formula  symmetry  theory  bandgap difference (lowest direct − fundamental, DD-r2SCANH) [eV]
monoclinic NaGaH3  P21/c  DD-r²SCANH with spin-orbit coupling  0.28